Calculations on the point defect Ti_Al in AlN (net charge +1 e) with DFT (PBEsol) yield a distance from Ti to N (the 3 nearest N) of 1.91 Å, a stretching force constant between Ti and N (the 3 nearest N) of 13.2 eV/Å², a distance from Ti to N (the 4th nearest N) of 1.93 Å and a stretching force constant between Ti and N (the 4th nearest N) of 11.4 eV/Å². Calculations on the point defect Ti_Si in β-Si3N4 [P63/m] (uncharged) with r2SCAN meta-GGA yield a distance from Ti to N (the 3 nearest N) of 1.88 Å, a stretching force constant between Ti and N (the 3 nearest N) of 17.2 eV/Å², a distance from Ti to N (the 4th nearest N) of 1.89 Å and a stretching force constant between Ti and N (the 4th nearest N) of 16.3 eV/Å². Calculations on the point defect Ti_Ga in GaN (net charge +1 e) with DFT (PBEsol) (remark: from a small supercell, whose images affect the defect strongly) yield a distance from Ti to N (the 4 nearest N) of 1.93 Å and a stretching force constant between Ti and N (the 4 nearest N) of 12.0 eV/Å².